First-principles data

Q: What does r2SCAN meta-GGA give for YTi$_{4}$N$_{5}$ (P$\bar{1}$, triclinic)?
A: The ρ$_{calc}$ is 5.28 g/cm^3, the E$_{compound}$ − E$_{competing}$ phases is 99 meV/atom, the cohesion energy is 6.53 eV/atom and the DOS at E$_{F}$ is 0.31 per eV per atom.

Task: estimate the r²SCAN+rVV10 result for PbTiO$_{4}$ (Pc, monoclinic).
Answer: ρ$_{calc}$ 7.55 g/cm^3, E$_{compound}$ − E$_{competing}$ phases 7 meV/atom and cohesion energy 5.43 eV/atom

Q: What does r2SCAN meta-GGA give for the (21-30) surface of Fe3Ni (P63/mmc)?
A: The electron work function is 4.1 eV.

Q: What does r2SCAN meta-GGA give for Na2Be2Ni7ScAl12O36 (P1)?
A: The shear modulus is 120 GPa and the Young modulus is 301 GPa.

Task: estimate the r²SCAN+rVV10 result for Mg$_{5}$SiP$_{2}$ (C2, monoclinic).
Answer: E$_{f}$ -0.5 eV/atom

Q: What does r²SCAN+U give for LuCr$_{2}$Mo$_{5}$O$_{12}$ (R3, rhombohedral)?
A: The ρ$_{calc}$ is 6.80 g/cm^3.

Q: What does r²SCAN+rVV10 give for Ge2SiS6 (I-42d)?
A: The V/N is 23 Å3/atom.

Task: estimate the r²SCAN+U result for AlWO$_{4}$ (C2/m, monoclinic).
Answer: shear modulus 153 GPa and Young modulus 385 GPa